Calculated properties

formula & space group & system & functional & remark & result \\
\hline
luzonite Ga$_{3}$AlAs$_{4}$ & - & Pt$_\text{Al}$, chemically ordered alloy, growth conditions giving the lowest formation energy, Δμ(Pt) = -1.24 eV, Δμ(Al) = -0.98 eV with respect to elemental Pt and Al & r2SCAN with HSE06 band edges & not checked against measurements & defect formation energy at the valence band maximum (q = +2) 2.10 eV; defect formation energy at the valence band maximum (q = +1) 2.19 eV; defect formation energy at the valence band maximum (q = -2) 4.78 eV; defect formation energy at the valence band maximum (q = -3) 6.56 eV \\
trigonal YOF & - & Cr$_\text{Y}$, at the chemical-potential limit giving the lowest formation energy, Δμ(Cr) = 0 eV, Δμ(Y) = -3.71 eV (elemental references) & r2SCAN with HSE06 band edges & not checked against measurements & defect formation energy at the valence band maximum (q = -3) 18.61 eV; defect formation energy with E$_{F}$ halfway between the VBM and CBM 2.20 eV \\
Ga$_{3}$AlP$_{4}$ & #215 & Cl$_\text{P}$, chemically ordered alloy, growth conditions giving the lowest formation energy, Δμ(Cl) = -2.23 eV, Δμ(P) = -1.05 eV with respect to elemental Cl and P & r2SCAN with HSE06 band edges & not checked against measurements & defect formation energy at the valence band maximum (q = +2) -0.04 eV; defect formation energy at the valence band maximum (q = 0) 3.20 eV \\
MgAl2O4 spinel & Fd-3m & Li on Al's site, in the growth that favours it most, with chemical potentials relative to the elements of -2.9 eV for Li and -6.77 eV for Al & r2SCAN with HSE06 band edges + a polaron self-interaction correction & not checked against measurements & defect formation energy at the valence band maximum (q = -1) 5.10 eV \\
HfZrO4 & P21 & Re on Hf's site, an ordered alloy, in the growth that favours it most, with chemical potentials relative to the elements of 0 eV for Re and -6.48 eV for Hf & r2SCAN with HSE06 band edges & not checked against measurements & defect formation energy at the valence band maximum (q = +3) -5.22 eV; defect formation energy at the valence band maximum (q = +2) -3.59 eV; defect formation energy at the valence band maximum (q = +1) -1.67 eV; defect formation energy at the valence band maximum (q = 0) 1.37 eV; defect formation energy at the valence band maximum (q = -1) 5.54 eV; defect formation energy at the valence band maximum (q = -2) 10.14 eV \\
ferroelectric orthorhombic ZrO$_{2}$ & - & Na$_\text{Zr}$, at the chemical-potential limit giving the lowest formation energy, Δμ(Na) = -2.29 eV, Δμ(Zr) = -8.99 eV (elemental references) & r2SCAN with HSE06 band edges & not checked against measurements & defect formation energy at the valence band maximum (q = +1) 3.69 eV \\
MgZnSe$_{2}$ & #115 & N$_\text{i}$, ordered alloy, at the chemical-potential limit that minimizes the defect formation energy, μ_N = -1.03 eV referenced to the element & r2SCAN+rVV10 with HSE06 band edges & a lower state may be missing; not checked against measurements & defect formation energy at the valence band maximum (q = +2) 3.46 eV; defect formation energy at the valence band maximum (q = +1) 3.18 eV; defect formation energy at the valence band maximum (q = 0) 4.23 eV; defect formation energy at the valence band maximum (q = -1) 5.72 eV; defect formation energy with E$_{F}$ halfway between the VBM and CBM 4.23 eV \\
GaAlSb$_{2}$ & #115 & Mo$_\text{Ga}$, chemically ordered alloy, growth conditions giving the lowest formation energy, Δμ(Mo) = -0.18 eV, Δμ(Ga) = -0.41 eV with respect to elemental Mo and Ga & r2SCAN+rVV10 with HSE06 band edges & the defect may not keep this charge in a larger cell; not checked against measurements & defect formation energy at the valence band maximum (q = -2) 5.48 eV \\
hafnon (HfSiO$_{4}$) & - & Au$_\text{Hf}$, at the chemical-potential limit giving the lowest formation energy, Δμ(Au) = 0 eV, Δμ(Hf) = -9.45 eV (elemental references) & r2SCAN with HSE06 band edges & not checked against measurements & defect formation energy at the valence band maximum (q = +3) 4.62 eV; defect formation energy at the valence band maximum (q = +2) 4.99 eV; defect formation energy at the valence band maximum (q = +1) 4.93 eV; defect formation energy at the valence band maximum (q = 0) 5.82 eV; defect formation energy at the valence band maximum (q = -1) 7.63 eV; defect formation energy at the valence band maximum (q = -2) 10.52 eV \\
Mg3CdTe4 & P-43m & interstitial Ru, an ordered alloy, in the growth that favours it most, with chemical potentials relative to the elements of 0 eV for Ru & r2SCAN+rVV10 with HSE06 band edges & a lower state may be missing; not checked against measurements & defect formation energy at the valence band maximum (q = +2) 1.21 eV; defect formation energy at the valence band maximum (q = +1) 1.76 eV; defect formation energy at the valence band maximum (q = 0) 3.32 eV; defect formation energy at the valence band maximum (q = -1) 5.74 eV; defect formation energy at the valence band maximum (q = -2) 8.65 eV; defect formation energy with E$_{F}$ halfway between the VBM and CBM 3.14 eV \\
Al$_{7}$BN$_{8}$ & #8 & Ni$_\text{Al}$, ordered alloy, Wyckoff 4b, NN: 4 N, d$_{avg}$ = 1.90 Å, growth limit of lowest defect formation energy, Δμ(Ni) = 0 eV, Δμ(Al) = -2.23 eV vs. elements & r2SCAN with HSE06 band edges & the host itself is unstable; the chemical potentials are unsure; not checked against measurements & defect formation energy at the valence band maximum (q = +2) 0.60 eV; defect formation energy at the valence band maximum (q = +1) 1.67 eV; defect formation energy at the valence band maximum (q = 0) 2.50 eV; defect formation energy at the valence band maximum (q = -1) 4.80 eV; defect formation energy at the valence band maximum (q = -2) 8.76 eV; defect formation energy with E$_{F}$ halfway between the VBM and CBM 2.25 eV \\
Al$_{4}$Sb$_{3}$As & #215 & In$_\text{Al}$, chemically ordered alloy, growth conditions giving the lowest formation energy, Δμ(In) = 0 eV, Δμ(Al) = -0.07 eV with respect to elemental In and Al & r2SCAN+rVV10 with HSE06 band edges & not checked against measurements & defect formation energy at the valence band maximum (q = 0) 0.15 eV; defect formation energy with E$_{F}$ halfway between the VBM and CBM 0.15 eV \\
B-Nb2O5 & C2/c & interstitial Cr, with the pure elements as reservoirs & DFT-HSE06 & a lower state may be missing; a hybrid suits this metal reservoir poorly; not checked against measurements & defect formation energy at the valence band maximum (q = +1) -3.72 eV; defect formation energy at the valence band maximum (q = 0) 0.34 eV \\
wurtzite BeO & P63mc & Ag on Be's site, in the growth that favours it most, with chemical potentials relative to the elements of 0 eV for Ag and -4.85 eV for Be & r2SCAN with HSE06 band edges & not converged with the cell's size; the defect may not keep this charge in a larger cell; an unsure finite-size correction; not checked against measurements & defect formation energy at the valence band maximum (q = +3) 2.68 eV \\
InAl$_{3}$P$_{4}$ & #215 & Cl$_\text{i}$, ordered alloy, chemical potentials referenced to the elemental phases & DFT-HSE06 & a lower state may be missing; the guest may have taken a host atom's site; not checked against measurements & defect formation energy at the valence band maximum (q = +3) 0.64 eV \\
rhombohedral Sb2Te3 & R-3m & interstitial Ar, in the growth that favours it most, with chemical potentials relative to the elements of 0 eV for Ar & r2SCAN+rVV10 with HSE06 band edges & an unsure finite-size correction; a lower state may be missing; not converged with the cell's size; not checked against measurements & defect formation energy at the valence band maximum (q = +2) 2.84 eV; defect formation energy at the valence band maximum (q = 0) 2.05 eV; defect formation energy with E$_{F}$ halfway between the VBM and CBM 2.05 eV \\
Zn$_{2}$SnO$_{4}$ & #91 & Sc$_\text{Zn}$, Wyckoff site 4a, coordination number 6 with O ligands, mean distance 2.13 Å, optimal growth conditions for this dopant, elemental-referenced chemical potentials -5.45 eV (Sc) and -0.48 eV (Zn) & r2SCAN with HSE06 band edges & not checked against measurements & defect formation energy at the valence band maximum (q = +1) -2.65 eV; defect formation energy with E$_{F}$ halfway between the VBM and CBM -1.02 eV \\
MgZn$_{3}$Se$_{4}$ & #215 & Nb$_\text{Zn}$, chemically ordered alloy, growth conditions giving the lowest formation energy, Δμ(Nb) = -0.35 eV, Δμ(Zn) = -0.17 eV with respect to elemental Nb and Zn & r2SCAN with HSE06 band edges & an unsure finite-size correction; not checked against measurements & defect formation energy at the valence band maximum (q = +3) -0.64 eV \\
hexagonal CdS & - & Se$_\text{S}$, at the chemical-potential limit giving the lowest formation energy, Δμ(Se) = 0 eV, Δμ(S) = -0.12 eV (elemental references) & r2SCAN+rVV10 with HSE06 band edges & not checked against measurements & defect formation energy at the valence band maximum (q = +2) 0.61 eV; defect formation energy at the valence band maximum (q = 0) 0.03 eV; defect formation energy with E$_{F}$ halfway between the VBM and CBM 0.03 eV \\
InSb-I & - & Rh$_\text{In}$, at the chemical-potential limit giving the lowest formation energy, Δμ(Rh) = -1.05 eV, Δμ(In) = -0.17 eV (elemental references) & r2SCAN+rVV10 with HSE06 band edges & an unsure finite-size correction; not checked against measurements & defect formation energy at the valence band maximum (q = 0) 2.41 eV; defect formation energy at the valence band maximum (q = -1) 2.97 eV; defect formation energy at the valence band maximum (q = -2) 3.85 eV; defect formation energy with E$_{F}$ halfway between the VBM and CBM 2.41 eV \\
Ge$_{4}$Se$_{3}$S & #2 & Mg$_\text{i}$, ordered alloy, at the chemical-potential limit that minimizes the defect formation energy, μ_Mg = -2.93 eV referenced to the element & r2SCAN+rVV10 with HSE06 band edges & a lower state may be missing; not checked against measurements & defect formation energy at the valence band maximum (q = +2) 1.49 eV; defect formation energy at the valence band maximum (q = +1) 2.36 eV; defect formation energy with E$_{F}$ halfway between the VBM and CBM 2.94 eV \\
rhombohedral BaTiO$_{3}$ & #160 & Si$_\text{O}$, at the chemical-potential limit giving the lowest formation energy, Δμ(Si) = -0.73 eV, Δμ(O) = -5.09 eV (elemental references) & r2SCAN with HSE06 band edges & not checked against measurements & defect formation energy at the valence band maximum (q = +4) -8.24 eV; defect formation energy at the valence band maximum (q = +3) -4.75 eV; defect formation energy at the valence band maximum (q = +2) -1.89 eV; defect formation energy at the valence band maximum (q = +1) 2.01 eV; defect formation energy at the valence band maximum (q = 0) 5.32 eV \\
α-TeO$_{2}$ & #92 & C$_\text{i}$, under the most favourable growth conditions for the dopant, Δμ_C = -0.92 eV relative to the elemental phase & r2SCAN with HSE06 band edges & a lower state may be missing; not checked against measurements & defect formation energy at the valence band maximum (q = +3) -3.33 eV; defect formation energy at the valence band maximum (q = +2) -1.59 eV; defect formation energy at the valence band maximum (q = +1) 1.33 eV \\
MgZnO$_{2}$ & #26 & Li$_\text{i}$, ordered alloy, at the chemical-potential limit that minimizes the defect formation energy, μ_Li = -1.38 eV referenced to the element & r2SCAN with HSE06 band edges & a lower state may be missing; the host itself is unstable; the chemical potentials are unsure; not checked against measurements & defect formation energy at the valence band maximum (q = +1) -1.96 eV; defect formation energy with E$_{F}$ halfway between the VBM and CBM -0.02 eV \\